Computed values

cell of 16 MgO formula units in the NaCl structure with 1 Sr substituting for Mg, at equilibrium lattice parameters | r2SCAN+rVV10 (remark: not checked against measurements) | energy relative to 0.937 rock-salt MgO + 0.063 rock-salt SrO: 164.7 meV per formula unit